Computed values

1. SiH3(NMe2) adsorbed on α-cristobalite SiO2(101) with 4.9 Si-H per nm², coverage 0.61 per nm², intact: r2SCAN+rVV10 deformation energy of the surface 0.02 eV, deformation energy of the adsorbate 0.00 eV, interaction energy of the deformed adsorbate and surface -0.35 eV, nonlocal dispersion term of the adsorption energy -0.24 eV
2. acetylacetone (enol) adsorbed on bare β-Si3N4(10-10), coverage 0.76 per nm², intact: r2SCAN+rVV10 (remark: at best metastable, as a reacted form is lower in r2SCAN+rVV10; a bond of the surface opens) deformation energy of the surface 2.12 eV, deformation energy of the adsorbate 3.52 eV, interaction energy of the deformed adsorbate and surface -9.09 eV, nonlocal dispersion term of the adsorption energy -0.38 eV
3. WF₆ on fluorine-treated MgO(111), bridging F density 13.1 nm⁻², coverage 1.09 per nm², intact: r2SCAN+rVV10 deformation energy of the surface 0.00 eV, deformation energy of the adsorbate 0.00 eV, interaction energy of the deformed adsorbate and surface -0.29 eV, nonlocal dispersion term of the adsorption energy -0.20 eV
4. CO on the bare TaC(100) surface, coverage 0.78 per nm², intact: r2SCAN+rVV10 deformation energy of the surface 0.25 eV, deformation energy of the adsorbate 0.02 eV, interaction energy of the deformed adsorbate and surface -1.54 eV, nonlocal dispersion term of the adsorption energy -0.13 eV, zero-point energy change on adsorption 0.07 eV, highest harmonic wavenumber of the adsorbate 2034 cm-1
5. HNMe2 adsorbed on GaN(10-10), with one NH2 on each top Ga and one H on each top N, coverage 1.01 per nm², intact: r2SCAN+rVV10 deformation energy of the surface 0.06 eV, deformation energy of the adsorbate 0.01 eV, interaction energy of the deformed adsorbate and surface -0.64 eV, nonlocal dispersion term of the adsorption energy -0.23 eV
6. CF2 adsorbed on Cu(100), with half a layer of Cl in fourfold hollows (c(2×2)), coverage 0.99 per nm², intact: r2SCAN+rVV10 (remark: a bond of the surface opens) deformation energy of the surface 1.22 eV, deformation energy of the adsorbate 0.08 eV, interaction energy of the deformed adsorbate and surface -1.58 eV, nonlocal dispersion term of the adsorption energy -0.24 eV, zero-point energy change on adsorption 0.08 eV, highest harmonic wavenumber of the adsorbate 1062 cm-1
7. Ti(NMe2)4 adsorbed on hydroxylated β-Ga2O3(010), with 5.8 terminal OH and 5.8 bridging OH per nm², coverage 0.73 per nm², intact: r2SCAN+rVV10 (remark: partly dissociated, with a bond stretched by over 18%; at best metastable, as a reacted form is lower in r2SCAN+rVV10) deformation energy of the surface 1.29 eV, deformation energy of the adsorbate 2.00 eV, interaction energy of the deformed adsorbate and surface -4.61 eV, nonlocal dispersion term of the adsorption energy -0.93 eV
8. Pt(MeCp)Me3 adsorbed on Si(111), with one CH3 on each top Si atom, coverage 0.87 per nm², intact: r2SCAN+rVV10 deformation energy of the surface 0.01 eV, deformation energy of the adsorbate 0.02 eV, interaction energy of the deformed adsorbate and surface -0.48 eV, nonlocal dispersion term of the adsorption energy -0.37 eV
9. HNMe2 adsorbed on fluorinated bixbyite In2O3(111), with 10.1 F per nm², coverage 0.56 per nm², intact: r2SCAN+rVV10 (remark: one of several forms of this termination) deformation energy of the surface 0.42 eV, deformation energy of the adsorbate 0.06 eV, interaction energy of the deformed adsorbate and surface -2.29 eV, nonlocal dispersion term of the adsorption energy -0.31 eV
10. MeOH adsorbed on AlN(0001), with three F for every four top Al atoms, coverage 1.00 per nm², intact: r2SCAN+rVV10 (remark: the slab has an unscreened polarization field; a bond of the surface opens) deformation energy of the surface 0.44 eV, deformation energy of the adsorbate 0.10 eV, interaction energy of the deformed adsorbate and surface -3.04 eV, nonlocal dispersion term of the adsorption energy -0.18 eV, zero-point energy change on adsorption 0.10 eV, highest harmonic wavenumber of the adsorbate 3242 cm-1
11. CoCp(CO)2 adsorbed on Ir(111), with a quarter layer of O in fcc hollows (2×2), coverage 0.98 per nm², intact: r2SCAN+rVV10 (remark: at best metastable, as a reacted form is lower in r2SCAN+rVV10; a bond of the surface opens) deformation energy of the surface 0.80 eV, deformation energy of the adsorbate 2.40 eV, interaction energy of the deformed adsorbate and surface -5.75 eV
12. HBr adsorbed on bare 4H-SiC(11-20), coverage 0.93 per nm², intact: r2SCAN+rVV10 (remark: at best metastable, as a reacted form is lower in r2SCAN+rVV10) deformation energy of the surface 0.08 eV, deformation energy of the adsorbate 0.01 eV, interaction energy of the deformed adsorbate and surface -0.70 eV, nonlocal dispersion term of the adsorption energy -0.19 eV, zero-point energy change on adsorption 0.05 eV, highest harmonic wavenumber of the adsorbate 2435 cm-1